{"compound": "Li4GaRh3O8", "space_group": "R-3m", "method": "r2SCAN", "Bader partial charge averaged over Li sites [e]": 0.91, "Bader partial charge averaged over Ga sites [e]": 1.93, "Bader partial charge averaged over Rh sites [e]": 1.29, "Bader partial charge averaged over O sites [e]": -1.18}
{"compound": "ScPdAl₃", "space_group": "#62", "method": "r2SCAN", "real part ε1 of the complex permittivity for 633 nm light": -1.0, "imaginary permittivity ε″ at 633 nm": 19}